First-principles data

When a Ga atom (bonded to 4 O; 2.95 Å from the defect) at interstitial H (charge -1; as a hydroxyl; nearest metals Zn at 2.5 Å, In at 2.7 Å, Ga at 2.9 Å, In at 3.0 Å and In at 3.0 Å) in amorphous InGaZnO4 (cooled at 270 K/ps) is calculated with DFT (r2SCAN) (remark: not checked against measurements; a learned potential made the glass; it may ionize in a larger cell; metals trap two of the electrons, and in HSE06 such forms are almost never as stable as charge +1; without the cell's charged background, about 0.2 eV higher per unit of positive charge; with the core hole its sign may differ), the initial-state Ga 1s binding energy relative to the average for gallium in the defect-free film is -0.18 eV and the initial-state Ga 1s core-level shift (CLS) from the same atom's binding energy in the pristine structure is -0.15 eV.